Calculated properties

| crystal | symmetry | method | result |
|---|---|---|---|
| K$_2$Cd$_2$TeO$_6$ | No. 12 | DFT-r2SCAN | avg. Bader vol. (K) 19.1 Å^3; avg. Bader vol. (Cd) 15.1 Å^3; avg. Bader vol. (Te) 8.8 Å^3; avg. Bader vol. (O) 15.1 Å^3 |
| YTiIr$_2$Al | No. 119 | DFT-r2SCAN | avg. Bader vol. (Y) 15.2 Å^3; avg. Bader vol. (Ti) 10.2 Å^3; avg. Bader vol. (Ir) 30.0 Å^3; avg. Bader vol. (Al) 6.7 Å^3 |
| potassium hypomanganate | No. 121 | r2SCAN+U | avg. Bader vol. (K) 20.7 Å^3; avg. Bader vol. (Mn) 7.9 Å^3; avg. Bader vol. (O) 19.0 Å^3 |
| Pd$_3$AuB | No. 221 | DFT-r2SCAN | avg. Bader vol. (Pd) 15.4 Å^3; avg. Bader vol. (Au) 19.6 Å^3; avg. Bader vol. (B) 6.3 Å^3 |
| Pd5PbSi | P4/mmm | DFT-r2SCAN | avg. Bader vol. (Pd) 17.0 Å^3; avg. Bader vol. (Pb) 18.0 Å^3; avg. Bader vol. (Si) 10.1 Å^3 |
| RaMn$_2$F$_6$ | No. 162 | r2SCAN+U | avg. Bader vol. (Ra) 30.9 Å^3; avg. Bader vol. (Mn) 10.0 Å^3; avg. Bader vol. (F) 17.0 Å^3 |
| RbSrPuCl$_6$ | No. 163 | r2SCAN+U | avg. Bader vol. (Rb) 30.0 Å^3; avg. Bader vol. (Sr) 19.2 Å^3; avg. Bader vol. (Pu) 20.6 Å^3; avg. Bader vol. (Cl) 38.1 Å^3 |
| Ba2MnTiS6 | R-3m | DFT-r2SCAN | avg. Bader vol. (Ba) 26.0 Å^3; avg. Bader vol. (Mn) 9.0 Å^3; avg. Bader vol. (Ti) 8.8 Å^3; avg. Bader vol. (S) 25.8 Å^3 |
| YScS | Pmmn | DFT-r2SCAN | avg. Bader vol. (Y) 27.1 Å^3; avg. Bader vol. (Sc) 17.0 Å^3; avg. Bader vol. (S) 26.2 Å^3 |
| ScCu$_2$Au$_8$ | No. 12 | DFT-r2SCAN | avg. Bader vol. (Sc) 10.0 Å^3; avg. Bader vol. (Cu) 11.4 Å^3; avg. Bader vol. (Au) 18.8 Å^3 |
| Zr$_4$N$_3$ | No. 139 | DFT-r2SCAN | avg. Bader vol. (Zr) 14.7 Å^3; avg. Bader vol. (N) 12.7 Å^3 |
| WPt$_8$ | No. 139 | DFT-r2SCAN | avg. Bader vol. (W) 12.0 Å^3; avg. Bader vol. (Pt) 15.7 Å^3 |
| Ca2VN3 | C2/c | DFT-r2SCAN | avg. Bader vol. (Ca) 12.6 Å^3; avg. Bader vol. (V) 7.8 Å^3; avg. Bader vol. (N) 17.0 Å^3 |
| ScNi2Zn10 | Cmcm | DFT-r2SCAN | avg. Bader vol. (Sc) 12.0 Å^3; avg. Bader vol. (Ni) 13.4 Å^3; avg. Bader vol. (Zn) 14.3 Å^3 |
| Cu$_6$OF$_{11}$ | No. 1 | DFT-r2SCAN | avg. Bader vol. (Cu) 8.9 Å^3; avg. Bader vol. (O) 12.6 Å^3; avg. Bader vol. (F) 12.3 Å^3 |
| Ba$_3$AuIn$_2$ | No. 15 | DFT-r2SCAN | avg. Bader vol. (Ba) 34.1 Å^3; avg. Bader vol. (Au) 41.3 Å^3; avg. Bader vol. (In) 44.7 Å^3 |
| C7H5BrN2S | P-1 | r2SCAN+rVV10 | avg. Bader vol. (C) 10.8 Å^3; avg. Bader vol. (H) 6.3 Å^3; avg. Bader vol. (N) 13.3 Å^3; avg. Bader vol. (S) 24.8 Å^3; avg. Bader vol. (Br) 37.2 Å^3 |
| La$_2$FeGeO$_6$ | No. 2 | r2SCAN+U | avg. Bader vol. (La) 17.6 Å^3; avg. Bader vol. (Fe) 8.8 Å^3; avg. Bader vol. (Ge) 5.9 Å^3; avg. Bader vol. (O) 11.9 Å^3 |
| Mg4Au5Ge | P4/mmm | DFT-r2SCAN | avg. Bader vol. (Mg) 5.7 Å^3; avg. Bader vol. (Au) 27.4 Å^3; avg. Bader vol. (Ge) 16.4 Å^3 |
| Ga$_2$SnS$_4$ | No. 66 | DFT-r2SCAN | avg. Bader vol. (Sn) 23.3 Å^3; avg. Bader vol. (Ga) 12.0 Å^3; avg. Bader vol. (S) 27.7 Å^3 |
| La3Ag3In8 | Immm | DFT-r2SCAN | avg. Bader vol. (La) 24.9 Å^3; avg. Bader vol. (Ag) 21.6 Å^3; avg. Bader vol. (In) 26.4 Å^3 |
| RbK2CuF8 | P2/m, monoclinic | DFT-r2SCAN | avg. Bader vol. (Rb) 26.2 Å^3; avg. Bader vol. (K) 17.9 Å^3; avg. Bader vol. (Cu) 6.4 Å^3; avg. Bader vol. (F) 15.0 Å^3 |
| B$_3$S$_3$Br$_3$ | No. 14 | r2SCAN+rVV10 | avg. Bader vol. (B) 4.4 Å^3; avg. Bader vol. (S) 31.0 Å^3; avg. Bader vol. (Br) 38.3 Å^3 |
| CsSr$_2$Cr$_2$F$_{11}$ | No. 139 | r2SCAN+U | avg. Bader vol. (Cs) 35.4 Å^3; avg. Bader vol. (Sr) 16.5 Å^3; avg. Bader vol. (Cr) 7.5 Å^3; avg. Bader vol. (F) 14.4 Å^3 |
| MoCrSi4 | C2/m | DFT-r2SCAN | avg. Bader vol. (Mo) 14.1 Å^3; avg. Bader vol. (Cr) 10.3 Å^3; avg. Bader vol. (Si) 12.7 Å^3 |
| Na$_2$MnTe$_2$ | No. 72 | r2SCAN+rVV10 | avg. Bader vol. (Na) 10.6 Å^3; avg. Bader vol. (Mn) 15.6 Å^3; avg. Bader vol. (Te) 53.3 Å^3 |
| CdInAsS | R3m | r2SCAN+rVV10 | avg. Bader vol. (Cd) 22.0 Å^3; avg. Bader vol. (In) 22.0 Å^3; avg. Bader vol. (As) 32.4 Å^3; avg. Bader vol. (S) 30.3 Å^3 |
| TiVMoRh | P4mm | DFT-r2SCAN | avg. Bader vol. (Ti) 9.7 Å^3; avg. Bader vol. (V) 10.5 Å^3; avg. Bader vol. (Mo) 18.3 Å^3; avg. Bader vol. (Rh) 19.7 Å^3 |
| Tl$_3$Pu$_2$SnTe$_6$ | No. 12 | r2SCAN+rVV10 | avg. Bader vol. (Tl) 32.1 Å^3; avg. Bader vol. (Pu) 23.0 Å^3; avg. Bader vol. (Sn) 25.7 Å^3; avg. Bader vol. (Te) 41.7 Å^3 |
| Sr$_2$CaPd$_7$B$_2$ | No. 166 | DFT-r2SCAN | avg. Bader vol. (Sr) 18.4 Å^3; avg. Bader vol. (Ca) 12.9 Å^3; avg. Bader vol. (Pd) 20.4 Å^3; avg. Bader vol. (B) 7.5 Å^3 |
| Ba$_2$Zn(BO$_3$)$_2$ | No. 166 | DFT-r2SCAN | avg. Bader vol. (Ba) 21.6 Å^3; avg. Bader vol. (Zn) 8.8 Å^3; avg. Bader vol. (B) 1.6 Å^3; avg. Bader vol. (O) 13.7 Å^3 |
| LiInSnF6 | P-31c, trigonal | DFT-r2SCAN | avg. Bader vol. (Li) 3.0 Å^3; avg. Bader vol. (In) 11.3 Å^3; avg. Bader vol. (Sn) 20.0 Å^3; avg. Bader vol. (F) 15.7 Å^3 |